Relaxed structures from a DFT study of a single Co adatom on Pt(111) with a quarter monolayer of N

They can include metastable forms and reference structures, such as a clean host or a free molecule. Learned potentials proposed many of the starting structures, and made any amorphous part.

A clean slab (N4Pt64), relaxed in r2SCAN+rVV10 with the first 32 atoms held:
68
Lattice="11.1036 0 0 5.5518 9.616 0 0 0 23.6" pbc="T T F"
Pt 1.388 0.801 2
Pt 4.164 0.801 2
Pt 6.94 0.801 2
Pt 9.716 0.801 2
Pt 2.776 3.205 2
Pt 5.552 3.205 2
Pt 8.328 3.205 2
Pt 11.104 3.205 2
Pt 4.164 5.609 2
Pt 6.94 5.609 2
Pt 9.716 5.609 2
Pt 12.492 5.609 2
Pt 5.552 8.013 2
Pt 8.328 8.013 2
Pt 11.104 8.013 2
Pt 13.88 8.013 2
Pt 2.776 1.603 4.266
Pt 5.552 1.603 4.266
Pt 8.328 1.603 4.266
Pt 11.104 1.603 4.266
Pt 4.164 4.007 4.266
Pt 6.94 4.007 4.266
Pt 9.716 4.007 4.266
Pt 12.492 4.007 4.266
Pt 5.552 6.411 4.266
Pt 8.328 6.411 4.266
Pt 11.104 6.411 4.266
Pt 13.879 6.411 4.266
Pt 6.94 8.815 4.266
Pt 9.716 8.815 4.266
Pt 12.492 8.815 4.266
Pt 15.267 8.815 4.266
Pt 2.776 0.005 6.509
Pt 8.328 0.005 6.509
Pt 1.393 2.401 6.509
Pt 4.159 2.401 6.509
Pt 6.944 2.401 6.509
Pt 9.711 2.401 6.509
Pt 5.552 4.813 6.509
Pt 11.104 4.813 6.509
Pt 4.168 7.209 6.509
Pt 6.935 7.209 6.509
Pt 9.72 7.209 6.509
Pt 12.487 7.209 6.509
Pt 0 0 6.605
Pt 5.552 0 6.605
Pt 2.776 4.808 6.605
Pt 8.328 4.808 6.605
Pt 5.552 3.205 8.739
Pt 11.104 3.205 8.739
Pt 8.328 8.013 8.739
Pt 13.88 8.013 8.739
Pt 1.351 0.78 8.907
Pt 4.201 0.78 8.907
Pt 6.903 0.78 8.907
Pt 9.752 0.78 8.907
Pt 2.776 3.248 8.907
Pt 8.328 3.248 8.907
Pt 4.127 5.588 8.907
Pt 6.977 5.588 8.907
Pt 9.679 5.588 8.907
Pt 12.528 5.588 8.907
Pt 5.552 8.056 8.907
Pt 11.104 8.056 8.907
N 2.776 1.603 9.934
N 8.328 1.603 9.934
N 5.552 6.411 9.934
N 11.104 6.411 9.934

A clean slab (N4Pt64), relaxed in PBEsol with the first 32 atoms held:
68
Lattice="11.0829 0 0 5.5415 9.5981 0 0 0 23.5561" pbc="T T F"
Pt 1.385 0.8 1.996
Pt 4.156 0.8 1.996
Pt 6.927 0.8 1.996
Pt 9.698 0.8 1.996
Pt 2.771 3.199 1.996
Pt 5.542 3.199 1.996
Pt 8.312 3.199 1.996
Pt 11.083 3.199 1.996
Pt 4.156 5.599 1.996
Pt 6.927 5.599 1.996
Pt 9.697 5.599 1.996
Pt 12.468 5.599 1.996
Pt 5.542 7.998 1.996
Pt 8.312 7.998 1.996
Pt 11.083 7.998 1.996
Pt 13.854 7.998 1.996
Pt 2.771 1.6 4.259
Pt 5.542 1.6 4.259
Pt 8.312 1.6 4.259
Pt 11.083 1.6 4.259
Pt 4.156 3.999 4.259
Pt 6.927 3.999 4.259
Pt 9.698 3.999 4.259
Pt 12.468 3.999 4.259
Pt 5.542 6.399 4.259
Pt 8.312 6.399 4.259
Pt 11.083 6.399 4.259
Pt 13.854 6.399 4.259
Pt 6.927 8.798 4.259
Pt 9.697 8.798 4.259
Pt 12.468 8.798 4.259
Pt 15.239 8.798 4.259
Pt 2.771 0.006 6.496
Pt 8.312 0.006 6.496
Pt 1.39 2.397 6.496
Pt 4.151 2.397 6.496
Pt 6.932 2.397 6.496
Pt 9.693 2.397 6.496
Pt 5.542 4.805 6.496
Pt 11.083 4.805 6.496
Pt 4.161 7.196 6.496
Pt 6.922 7.196 6.496
Pt 9.703 7.196 6.496
Pt 12.463 7.196 6.496
Pt 0 0 6.585
Pt 5.542 0 6.585
Pt 2.771 4.799 6.585
Pt 8.312 4.799 6.585
Pt 5.542 3.199 8.715
Pt 11.083 3.199 8.715
Pt 8.312 7.998 8.715
Pt 13.854 7.998 8.715
Pt 1.35 0.779 8.881
Pt 4.192 0.779 8.881
Pt 6.891 0.779 8.881
Pt 9.733 0.779 8.881
Pt 2.771 3.24 8.881
Pt 8.312 3.24 8.881
Pt 4.121 5.578 8.881
Pt 6.962 5.578 8.881
Pt 9.662 5.578 8.881
Pt 12.504 5.578 8.881
Pt 5.542 8.039 8.881
Pt 11.083 8.039 8.881
N 2.771 1.6 9.91
N 8.312 1.6 9.91
N 5.542 6.399 9.91
N 11.083 6.399 9.91

A clean slab (N4Pt64), relaxed in RPBE with the first 32 atoms held:
68
Lattice="11.2939 0 0 5.6469 9.7808 0 0 0 24.0045" pbc="T T F"
Pt 1.412 0.815 2.034
Pt 4.235 0.815 2.034
Pt 7.059 0.815 2.034
Pt 9.882 0.815 2.034
Pt 2.824 3.26 2.034
Pt 5.647 3.26 2.034
Pt 8.47 3.26 2.034
Pt 11.294 3.26 2.034
Pt 4.235 5.705 2.034
Pt 7.059 5.705 2.034
Pt 9.882 5.705 2.034
Pt 12.706 5.705 2.034
Pt 5.647 8.151 2.034
Pt 8.47 8.151 2.034
Pt 11.294 8.151 2.034
Pt 14.117 8.151 2.034
Pt 2.824 1.63 4.34
Pt 5.647 1.63 4.34
Pt 8.47 1.63 4.34
Pt 11.294 1.63 4.34
Pt 4.235 4.075 4.34
Pt 7.059 4.075 4.34
Pt 9.882 4.075 4.34
Pt 12.706 4.075 4.34
Pt 5.647 6.521 4.34
Pt 8.47 6.521 4.34
Pt 11.294 6.521 4.34
Pt 14.117 6.521 4.34
Pt 7.059 8.966 4.34
Pt 9.882 8.966 4.34
Pt 12.706 8.966 4.34
Pt 15.529 8.966 4.34
Pt 2.824 0.006 6.616
Pt 8.47 0.006 6.616
Pt 1.417 2.442 6.616
Pt 4.23 2.442 6.616
Pt 7.064 2.442 6.616
Pt 9.877 2.442 6.616
Pt 5.647 4.896 6.616
Pt 11.294 4.896 6.616
Pt 4.24 7.333 6.616
Pt 7.053 7.333 6.616
Pt 9.887 7.333 6.616
Pt 12.7 7.333 6.616
Pt 0 0 6.726
Pt 5.647 0 6.726
Pt 2.824 4.89 6.726
Pt 8.47 4.89 6.726
Pt 5.647 3.26 8.876
Pt 11.294 3.26 8.876
Pt 8.47 8.151 8.876
Pt 14.117 8.151 8.876
Pt 1.376 0.795 9.064
Pt 4.271 0.795 9.064
Pt 7.023 0.795 9.064
Pt 9.918 0.795 9.064
Pt 2.824 3.301 9.064
Pt 8.47 3.301 9.064
Pt 4.2 5.685 9.064
Pt 7.094 5.685 9.064
Pt 9.847 5.685 9.064
Pt 12.741 5.685 9.064
Pt 5.647 8.192 9.064
Pt 11.294 8.192 9.064
N 2.824 1.63 10.083
N 8.47 1.63 10.083
N 5.647 6.521 10.083
N 11.294 6.521 10.083
